First-principles data

Crystal; System; Functional; Result
4H-silicon carbide; Au interstitial, 4H polytype, charge +2, spin 1/2, about Cs symmetry, nucleus: C with 3 Si at 1.83 to 1.84 Å and 1 Au at 2.10 Å, with the most spin; HSE06; "isotropic ¹³C hyperfine coupling constant 28.2 MHz; anisotropic ¹³C HFC A_aniso (A∥ = A_iso + 2A_aniso) 33.8 MHz; Voronoi spin population of the atom 0.355 electrons; s contribution to the site's PAW-sphere spin magnetisation 0.010 electrons; integrated p spin density inside the atomic PAW sphere 0.191 electrons"
diamond (carbon); complex formed by a substitutional O atom and a substitutional B atom, charge -2, spin 1/2, about C1 symmetry, nucleus: C with 4 C at 1.47 to 1.55 Å, 1.47 Å from the atom with the most spin, the lower in isotropic coupling's size of 2 such; DD-PBE0 on HSE06 geometries; "isotropic ¹³C hyperfine coupling constant -22.9 MHz; anisotropic ¹³C HFC A_aniso (A∥ = A_iso + 2A_aniso) 0.98 MHz; Voronoi spin population of the atom -0.004 electrons"